r2SCAN molecular dynamics gives the recoil ejection of HfF from the surface of hydroxylated monoclinic HfO2(-111), with 2.3 terminal OH and 2.3 bridging OH per nm², then modified (OH replaced by F: 3.1 per nm²) (kick along the outward normal to the group HfF as a whole with ligands that it shared with its neighbours, which has 6 Hf-O and 1 F-Hf bonds to the surface and whose Hf lies 2.66 Å below the highest atom, 1.31 nm² cell at 0 K, one trajectory after a recoil of 22.49 eV, the departing fragment being the kicked atoms with any ligands that hung on them, less any that have broken away) (remark: may be off, as the trajectory didn't conserve energy well) a rise of the leaving fragment at t = 11.8 fs of 0.54 Å, a rise of the leaving fragment at t = 23.8 fs of 1.06 Å, a rise of the leaving fragment at t = 35.8 fs of 1.53 Å, a rise of the leaving fragment at t = 49.3 fs of 2.01 Å, a rise of the leaving fragment at t = 65.8 fs of 2.54 Å and a rise of the leaving fragment at t = 82.3 fs of 3.04 Å. r2SCAN+rVV10 predicts that one Ar atom on free-standing monolayer h-BN with a ten-atom hole (two fused rings) whose 8 rim atoms each carry one H (the relaxed defect's two sides differ, and one is called the upper, at the transition state for passing through) has a widening of the pore, nearest-H in-plane shift away from the guest, averaged of 0.12 Å.